Calculations on BaSb2N4 in P21 with DFT-HSE06 yield a calculated lowest direct bandgap of 2.78 eV. With DFT-HSE06, we obtain for orthorhombic TlLuF₄ (thallium lutetium fluoride) in Cmcm a ΔH_f of -3.42 eV per atom. With DFT-r2SCAN, we obtain for monoclinic La₂ScMoO₆ (lanthanum scandium molybdenum oxide) in P2₁/c a largest atomic magnetic moment of 1.58 μB, a saturation magnetic polarisation J_s of 0.00 T and a min(E_non-FM) − E_FM of -14.7 meV per magnetic atom. With DD-r²SCANH, we obtain for monoclinic Mg₂NiH₄ (magnesium nickel hydride) in C2/c a difference between the lowest direct and fundamental band gaps (E_dir − E_g) in DD-r2SCANH of 0.11 eV.